First-principles data

Q: What does PBEsol give for the (101̄1) face of ZrLi₂N₂ (No. 164) (5.0 Å film)?
A: The average distance from each atom to its closest neighbor is 2.053 angstrom, the distance between the top and bottom atomic planes of the slab is 4.389 angstrom and the separation of the closest pair of atoms is 1.941 angstrom.

Task: estimate the HSE06@PBE result for a sheet of GeC (No. 187) (2 layers) (remark: doubtful).
Answer: IP 4.97 eV

Q: What does MACE-MPA-0 (machine-learned potential) give for Al₃AsSb₂ (No. 156)?
A: The Voigt–Reuss–Hill shear modulus is 25.60 GPa, the Young's modulus (Voigt–Reuss–Hill average) is 66.83 GPa, the C11 is 90.12 GPa, the C12 is 41.19 GPa, the C13 is 36.20 GPa and the C33 is 107.5 GPa.

Q: What does r2SCAN give for Cd on the Ga site in GaBP₂ (No. 115) (25% Cd)?
A: The calculated energy separation between the highest filled and lowest empty states is 0.000 eV.

Task: estimate the PBEsol+D3 result for a sheet of Bi₂Sb₄Te₉ (No. 12) (1 layer).
Answer: electron effective mass 0.10 m_0

Q: What does rVV10 give for MoTiS₄ (No. 2)?
A: The calculated band gap Eg is 0.00 eV.

Q: What does LDA give for a sheet of NbBiCl (P3m1) (1 layer) (remark: doubtful)?
A: The workfunction is 4.10 eV.

Task: estimate the LDA result for a sheet of ordered InTe₀.₂₅Se₀.₂₅S₀.₅ (No. 6) (1 layer).
Answer: calculated band gap Eg 1.31 eV

Q: What does PBE give for AgMg (No. 12) (remark: doubtful: the cell and its end members may not have kept one structure)?
A: The ΔH_mix from the P63/mmc end members Mg and Ag is -207.9 meV per atom.

Q: What does PET-MAD-S 1.6 (machine-learned potential) give for Hf2Nb3 (Fmmm)?
A: The formation enthalpy is 0.10 eV per atom.

Task: estimate the PBEsol result for a neutral missing N atom (site 3 of 4) in ordered Ga₀.₇₅Al₀.₂₅N (No. 6) (32-atom cell) (remark: doubtful: the moment doesn't fit the electron count, so bands are partly filled on this k-mesh).
Answer: net spin magnetic moment per cell 0.557 μB and maximum local spin moment 0.078 μB

Q: What does PBE give for Cd on the Zn site in SnZnLi₂Se₄ (No. 82) (1 in 4)?
A: The substitution energy E_sub is 0.21 eV.

Task: estimate the r2SCAN result for the (100) face of W₂Ti (No. 69) (6.3 Å film).
Answer: workfunction 3.87 eV

Task: estimate the PBE result for the (101̄0) face of cinnabar-type HgSe (13.5 Å film).
Answer: CBM depth below vacuum 4.66 eV

In experiments on HfN (Fm-3m), the work function is 3.7 eV.
Task: estimate the PBE result for the (110) face of rocksalt HfN (No. 225) (8.0 Å film).
Answer: workfunction 3.73 eV

Task: estimate the PBE result for a neutral missing Sn atom (next to 1 Si and 3 Sn) in ordered Sn₀.₅Ge₀.₂₅Si₀.₂₅ (No. 160) (28-atom cell).
Answer: DOS within ~0.4 eV of EF 0.270 states/eV per atom

Task: estimate the PBEsol result for Ge on the Sb site (site 2 of 5) in Ga₄In₂PSb₅ (No. 6) (1 in 10) (remark: doubtful: it includes the strain energy of another functional's geometry).
Answer: substitution energy E_sub 0.36 eV

Q: What does optB88-vdW give for a sheet of NbMo3O8?
A: The workfunction is 7.71 eV.

Task: estimate the PBE result for the (10-10) surface of MoN (P63/mmc) (12.4 Å film).
Answer: average distance from each atom to its closest neighbor 2.132 angstrom, distance between the top and bottom atomic planes of the slab 11.32 angstrom and separation of the closest pair of atoms 2.096 angstrom

Task: estimate the LDA result for SnSiO4 (Cmmm).
Answer: average volume per atom 9.9 Å³ per atom

Task: estimate the RPBE result for the (100) face of RuMn₂Ge (No. 40) (6.1 Å film).
Answer: DOS within ~0.2 eV of EF 0.951 states/eV per atom, spin polarization P close to the Fermi level 20.43 % and maximum local spin moment 3.178 μB

Q: What does PBEsol give for the (111) surface of L12 Fe3Ni (Pm-3m) (6.0 Å film)?
A: The surface energy γ is 2.58 J/m².

Task: estimate the PBE result for the (100) face of RuVN (No. 119) (6.1 Å film).
Answer: workfunction 4.21 eV

Task: estimate the PBEsol result for ordered FeNiTlTe₀.₅S₁.₅ (No. 5) (remark: not the ground state).
Answer: average volume per atom 18.9 Å³ per atom